LaYLu2O6 [Pmn2_1, #31]
functional: DFT-HSE06
remark: doubtful: it includes the strain energy of another functional's geometry
mixing energy relative to LaLuO3 and YLuO3 in the Pnma structure: 4.025 meV/atom